Computed values

* wurtzite GaN with Zn on 33.3% of the cation sites and Nb on 16.7% of the cation sites, stress-free, one quasi-random Ga24Zn16Nb8N48 cell: HSE (remark: not checked against measurements) electromechanical coupling kt² 4.2 %
* amorphous HfO2 film surface with an areal OH density of 6.7/nm², reaction O-H* + MoCl5 → O-MoCl4* + HCl at a full inhibitor layer of (dimethylamino)trimethylsilane (bound by SiMe3(NMe2) + H* → SiC3H9* + C2H7N; 2.5 per nm²), 1.19 nm² cell, gas at 10 Pa: transition-state theory on r²SCAN+rVV10 (remark: not checked against measurements; a product has no bond to the surface, and might desorb; a surface atom is drawn up, over an unknown barrier; from a constrained structure, not a true saddle; one patch of a glass that a learned potential made; the separated products may be too high; with estimated vibrations) log10 of the net rate per site in s⁻¹, ignoring competing reactions (250 °C) -1.3, log10 of the net rate per site in s⁻¹, ignoring competing reactions (400 °C) -1.5, log10 of the net rate per site in s⁻¹, ignoring competing reactions (550 °C) -1.6